Within LDA, an atomically thin sheet of silicon diphosphide is found to have an electron affinity χ of 4.32 eV.

The (100) surface of germanium dioxide (No. 33) (slab thickness = 5.2 Å) was studied in PBEsol, where its electron affinity χ equals 4.63 eV.

Within rev-vdW-DF2, the (010) surface of Ag2GeS3 (Cc) (12.1 Å film) is found to have an electron affinity χ of 4.70 eV.

The (010) surface of Al3BNP3 (Cm) (3.5 Å film) was studied in HSE12, where its electron affinity χ equals 3.15 eV.